otherwise H-covered Si(110), band of the bend of SiH bonded to three Si (2 modes per cell) at the reacting site after the step SiH3* → SiH* + H2(g) (at two bonded surface atoms (Ge-SiH3 and Ge-H)), 1.3 nm² cell by r2SCAN+rVV10 (remark: the product may have lower forms) => harmonic wavenumber of the lowest mode in the band 622 cm-1, ω_harm (highest mode of the band) 636 cm-1